Calculated properties

## Ta2MoRh in P4/mmm
DFT-r2SCAN results
density of states within about 0.2 eV of the Fermi energy: 0.647 states/eV per atom
average Fermi velocity: 4.494 10⁵ m/s

## MoNiSi2 in P4/nmm, at the lattice parameters of TiNiSi2
DFT (LDA) results
density of states within about 0.2 eV of the Fermi energy: 0.304 states/eV per atom

## RhSn2 in I4/mcm, +1% biaxial strain in the (001) plane
DFT-PBEsol results
density of states within about 0.2 eV of the Fermi energy: 0.397 states/eV per atom
strain energy per atom: 2.744 meV/atom
⟨σ∥⟩ (tension positive): 2.368 GPa

## Ba2N2F in C2/c, under biaxial strain of -1% in the (001) plane
r²SCAN+SOC results
density of states within about 0.2 eV of the Fermi energy: 0.362 states/eV per atom

## ZrTaSeTe3 in P3m1
vdW-DF3-opt2 results
density of states within about 0.2 eV of the Fermi energy: 0.530 states/eV per atom

## VGaO3 in R-3
DFT-PBEsol results
density of states within about 0.2 eV of the Fermi energy: 0.577 states/eV per atom
spin polarization ratio near the Fermi energy: 99.96 %
maximum spin magnetic moment on a single atom: 1.555 Bohr magnetons

## W3Al in Pm-3n
TM results
density of states within about 0.2 eV of the Fermi energy: 0.407 states/eV per atom

## AgIr7 in P4/mmm
DFT-r2SCAN results
density of states within about 0.2 eV of the Fermi energy: 0.839 states/eV per atom